Calculations on FeRh₅ (P4/mmm, #123) (under 10 GPa) with optB88-vdW (remark: not the ground state) yield a net spin moment of 0.37 Bohr magnetons per atom. Calculations on Sn₃Ge₄Si₃ (Imm2, #44) (ε_biax = +1.5% in the (001) plane, all other strains zero) with DFT-r2SCAN yield an E_strained − E_unstrained of 4.961 meV/atom and an average of the two in-plane principal stresses (tension taken as positive) of 2.148 GPa.